Computed values

We ran WC on NbRh3 (No. 221) and found that its D(E) averaged from about 0.2 eV below to about 0.2 eV above EF is 0.549 states/eV per atom and its mean carrier speed at the Fermi energy is 5.337 10⁵ m/s. We ran PBEsol on L10 AuCu (No. 123) and found that its D(E) averaged from about 0.2 eV below to about 0.2 eV above EF is 0.305 states/eV per atom, its mean carrier speed at the Fermi energy is 10.80 10⁵ m/s, its orientationally averaged unscreened plasma frequency is 8.298 eV, its basal-plane Drude plasma energy ħω_p is 8.239 eV, its intraband plasma frequency ωp (E ∥ c) is 8.415 eV and its mean ρ0 × λ over crystal directions is 8.068 10⁻¹⁶ Ω m². We ran PBEsol on B2 IrAl (No. 221) (remark: doubtful) and found that its D(E) averaged from about 0.2 eV below to about 0.2 eV above EF is 0.264 states/eV per atom. When IrO2 (P42/mnm) (-0.75% biaxial strain in the (100) plane) is calculated with PBEsol, the D(E) averaged from about 0.2 eV below to about 0.2 eV above EF is 0.468 states/eV per atom, the orientationally averaged unscreened plasma frequency is 3.966 eV, the mean ρ0 × λ over crystal directions is 11.78 10⁻¹⁶ Ω m², the strain-induced change in total energy is 1.286 meV per atom and the average of the two in-plane principal stresses (tension taken as positive) is -2.602 GPa. We ran PBEsol on CaF2-type PtAl2 (+1.5% biaxial strain parallel to (110)) and found that its D(E) averaged from about 0.2 eV below to about 0.2 eV above EF is 0.395 states/eV per atom, its mean carrier speed at the Fermi energy is 9.800 10⁵ m/s, its orientationally averaged unscreened plasma frequency is 7.963 eV, its mean ρ0 × λ over crystal directions is 8.182 10⁻¹⁶ Ω m² and its average of the two in-plane principal stresses (tension taken as positive) is 2.337 GPa. We ran r2SCAN+SOC on TiTa2NbN4 (No. 119) (using the TiTa2NbC4 cell parameters) and found that its D(E) averaged from about 0.2 eV below to about 0.2 eV above EF is 0.478 states/eV per atom. We ran BLYP on TiNbCo6 (P-6m2) and found that its D(E) averaged from about 0.2 eV below to about 0.2 eV above EF is 1.087 states/eV per atom. We ran PBE on beta-Hf and found that its D(E) averaged from about 0.2 eV below to about 0.2 eV above EF is 1.756 states/eV per atom, its mean carrier speed at the Fermi energy is 4.088 10⁵ m/s, its orientationally averaged unscreened plasma frequency is 6.685 eV and its mean ρ0 × λ over crystal directions is 5.302 10⁻¹⁶ Ω m². We ran LDA on WMoCGe (No. 156) and found that its D(E) averaged from about 0.2 eV below to about 0.2 eV above EF is 0.359 states/eV per atom and its mean carrier speed at the Fermi energy is 4.621 10⁵ m/s. When NaTiSe2 (No. 166) (using the NaTiS2 cell parameters) is calculated with PBEsol, the D(E) averaged from about 0.2 eV below to about 0.2 eV above EF is 0.528 states/eV per atom, the mean carrier speed at the Fermi energy is 3.635 10⁵ m/s, the orientationally averaged unscreened plasma frequency is 3.616 eV, the basal-plane Drude plasma energy ħω_p is 4.267 eV, the intraband plasma frequency ωp (E ∥ c) is 1.682 eV and the mean ρ0 × λ over crystal directions is 15.66 10⁻¹⁶ Ω m². We ran LDA (VWN) on CaZn5 (No. 191) and found that its D(E) averaged from about 0.2 eV below to about 0.2 eV above EF is 0.356 states/eV per atom. We ran PBEsol on B2 CaCd (No. 221) and found that its D(E) averaged from about 0.2 eV below to about 0.2 eV above EF is 0.640 states/eV per atom, its mean carrier speed at the Fermi energy is 7.046 10⁵ m/s, its G_VRH is 20.70 GPa, its aggregate Young's modulus Y (VRH) is 52.09 GPa, its C11 is 49.73 GPa and its C12 is 28.95 GPa.